Computed values

post-reaction complex of the ligand exchange Nb(CH3)3Cl2 + BH3 → NbH(CH3)2Cl2 + BH2CH3 in the gas phase, singlet spin state
functional: ωB97X-D3(BJ)
B-C bond distance (bond that forms during the reaction): 1.57 angstrom
Mayer bond order (MBO) of the B–C bond created during the reaction: 1.23